Simulation summary

At the DD-PBE0 on HSE06 geometries level, the (H_i–B_C) defect complex in 3C-SiC (3C polytype, charge +1, spin 1/2, about C2v symmetry, nucleus: Si with 1 H at 1.72 Å, 3 C at 1.84 to 1.89 Å and 1 B at 2.03 Å, 2.03 Å from the atom with the most spin, mean of 2 alike) (remark: probably depends on the cell's size) shows a net spin on the atom (in its Voronoi cell) of 0.002 electrons.